Simulation summary

Compound & Symmetry & Method & Result & observed \\
\hline
ZrNiIrAl & F$\bar{4}$3m, #216 & hybrid DFT (HSE06) & sizes of the largest moments within atomic spheres (Ni) 1.06 μB & - \\
CuCoV$_4$O$_{12}$ & P1, #1 & hybrid DFT (HSE06) & sizes of the largest moments within atomic spheres (Co) 2.58 μB; sizes of the largest moments within atomic spheres (Cu) 0.78 μB & - \\
Bi$_2$NiTcO$_6$ & P2$_1$/c, #14 & hybrid DFT (HSE06) & sizes of the largest moments within atomic spheres (Tc) 1.72 μB; sizes of the largest moments within atomic spheres (Ni) 1.70 μB & - \\
TlCoVCl6 & C2 & hybrid DFT (HSE06) & sizes of the largest moments within atomic spheres (Co) 2.67 μB; sizes of the largest moments within atomic spheres (V) 1.75 μB & - \\
AcHg$_2$F$_8$ & I422, #97 & hybrid DFT (HSE06) & sizes of the largest moments within atomic spheres (Hg) 0.17 μB & - \\
RbYMnWO$_6$ & P2$_1$, #4 & hybrid DFT (HSE06) & sizes of the largest moments within atomic spheres (Mn) 4.05 μB & - \\
Mn(N2H5)Cl3·2H2O & P21/c & hybrid DFT (HSE06) & sizes of the largest moments within atomic spheres (Mn) 4.26 μB & - \\
Ba3LuIr2O9 & P63/mmc & hybrid DFT (HSE06) & sizes of the largest moments within atomic spheres (Ir) 0.19 μB & - \\
Rb$_3$CuBr$_5$ & Ibam, #72 & hybrid DFT (HSE06) & sizes of the largest moments within atomic spheres (Cu) 0.62 μB & - \\
Co$_2$Ta$_9$S$_6$ & P$\bar{6}$2m, #189 & hybrid DFT (HSE06) & sizes of the largest moments within atomic spheres (Co) 1.43 μB & - \\
V$_2$MoS$_6$ & C2/m, #12 & hybrid DFT (HSE06) & sizes of the largest moments within atomic spheres (V) 0.93 μB & - \\
KHg$_2$MnCl$_8$ & P$\bar{1}$, #2 & hybrid DFT (HSE06) & sizes of the largest moments within atomic spheres (Mn) 3.72 μB & - \\
FeOF & P2$_1$, #4 & hybrid DFT (HSE06) & sizes of the largest moments within atomic spheres (Fe) 3.91 μB & FeOF (P42/mnm): ordered moment = 4.8 μB (for Fe, 4.2 K) \\
ordered Sr$_2$CuW$_{0.2}$Mo$_{0.8}$O$_6$ & C2/m, #12 & hybrid DFT (HSE06) & sizes of the largest moments within atomic spheres (Cu) 0.77 μB & - \\
MnRhTiO$_6$ & P$\bar{3}$1c, #163 & hybrid DFT (HSE06) & sizes of the largest moments within atomic spheres (Mn) 2.69 μB; sizes of the largest moments within atomic spheres (Rh) 0.51 μB & - \\
Cu$_3$FeCmTi$_3$O$_{12}$ & R$\bar{3}$, #148 & hybrid DFT (HSE06) & sizes of the largest moments within atomic spheres (Cm) 6.64 μB; sizes of the largest moments within atomic spheres (Fe) 4.05 μB; sizes of the largest moments within atomic spheres (Cu) 0.73 μB & - \\
CoPO4·H2O & C2/c & hybrid DFT (HSE06) & sizes of the largest moments within atomic spheres (Co) 3.08 μB; sizes of the largest moments within atomic spheres (O) 0.14 μB & - \\
NiPS & P213 & hybrid DFT (HSE06) & sizes of the largest moments within atomic spheres (Ni) 1.02 μB & - \\
ordered Rb$_{1.5}$K$_{0.5}$PdAs & Pm, #6 & hybrid DFT (HSE06) & sizes of the largest moments within atomic spheres (Pd) 0.17 μB; sizes of the largest moments within atomic spheres (As) 0.16 μB & - \\
Rh$_2$VO$_6$ & P321, #150 & hybrid DFT (HSE06) & sizes of the largest moments within atomic spheres (Rh) 0.42 μB; sizes of the largest moments within atomic spheres (V) 0.12 μB; sizes of the largest moments within atomic spheres (O) 0.12 μB & - \\
NaMnIBr2 & P21/m & hybrid DFT (HSE06) & sizes of the largest moments within atomic spheres (Mn) 4.53 μB & - \\
PbMn$_2$SnO$_6$ & R3, #146 & hybrid DFT (HSE06) & sizes of the largest moments within atomic spheres (Mn) 4.14 μB & - \\
Sr$_2$CoO$_4$ & Cmce, #64 & hybrid DFT (HSE06) & sizes of the largest moments within atomic spheres (Co) 2.41 μB; sizes of the largest moments within atomic spheres (O) 0.21 μB & - \\
Na$_2$Mn$_2$(C$_2$O$_4$)(SO$_3$)$_2$·2H$_2$O & C2/c, #15 & hybrid DFT (HSE06) & sizes of the largest moments within atomic spheres (Mn) 4.26 μB & - \\